{"formula": "Nb5Ni", "sg": "P4/mmm", "xc": "PET-OMat-S (machine-learned potential)", "VRH shear modulus G [GPa]": 22.68, "polycrystalline Young's modulus (Hill) [GPa]": 65.24, "C11 [GPa]": 219.4, "C12 [GPa]": 169.5, "C13 [GPa]": 141.3, "C33 [GPa]": 236.8}
{"formula": "RuRh3", "sg": "Cmmm", "xc": "r2SCAN", "formation energy from the elements [eV per atom]": 0.03}
{"formula": "Rb5AuI4", "sg": "I4/mmm", "case": "+1.5% biaxial strain in the (001) plane, other dimensions held", "xc": "r2SCAN", "energy relative to the unstrained structure [meV/atom]": 1.968, "mean in-plane stress (negative in compression) [GPa]": 0.407}
{"formula": "Ag2ZnSiS2Se2", "sg": "C2", "xc": "r2SCAN", "directional harmonic mean hole mass ⟨1/mh*⟩⁻¹ [m₀]": 1.028}
{"formula": "hexagonal Mn3Sn", "sg": "P63/mmc", "expt.": "a = 5.66, c = 4.52 Å (Ni3Sn (D0_19) type, single-phase alloy near 21.4 at.% Sn, X-ray diffraction)", "xc": "r2SCAN", "mass per unit volume [g/cm³]": 7.133, "nearest-neighbor distance averaged over all atoms [Å]": 2.829, "cell parameter a [Å]": 5.754, "lattice parameter c [Å]": 4.604, "average Sn-site bond length (12 nearest neighbors) [Å]": 2.868}
{"formula": "AlSbO4", "sg": "P21", "xc": "r2SCAN", "lowest zone-center optical phonon frequency (negative if imaginary) [1/cm]": -30.30}
{"formula": "half-Heusler NbRhSn", "xc": "r2SCAN", "VRH shear modulus G [GPa]": 70.48, "polycrystalline Young's modulus (Hill) [GPa]": 185.8, "C11 [GPa]": 258.8, "C12 [GPa]": 126.0, "C44 [GPa]": 73.38}
{"formula": "Ta2Mo2CN3", "sg": "Pm", "xc": "PBEsol+DMFT", "largest persistent d-electron local moment in the paramagnet [μB]": 0.076, "highest instantaneous on-site magnetic moment of the d electrons [μB]": 1.678, "quasiparticle mass enhancement": 1.073}
{"formula": "BaLaNi2As2", "sg": "P-3m1", "xc": "PET-OMat-S (machine-learned potential)", "remark": "without LO-TO splitting", "highest-frequency Γ mode without LO–TO splitting [1/cm]": 212}
{"formula": "BeAg2I4", "sg": "I-42m", "xc": "r2SCAN", "lowest zone-center optical phonon frequency (negative if imaginary) [1/cm]": 27.15, "average κL at 300 K [W m⁻¹ K⁻¹]": 0.495, "phonon thermal conductivity perpendicular to the c-axis at 300 K [W m⁻¹ K⁻¹]": 0.428, "c-axis component of the lattice thermal conductivity tensor at 300 K [W m⁻¹ K⁻¹]": 0.629, "average lattice thermal conductivity of the isotopically pure crystal at 300 K [W m⁻¹ K⁻¹]": 0.495}
{"formula": "RhIr2Al3", "sg": "P4/mmm", "case": "on the lattice of RhNi2Al3", "xc": "r2SCAN-L", "DOS near EF (about ±0.2 eV) [states/eV per atom]": 0.194}
{"formula": "W3Rh", "sg": "Pm-3m", "xc": "PBEsol", "remark": "without LO-TO splitting", "highest-frequency Γ mode without LO–TO splitting [1/cm]": 226}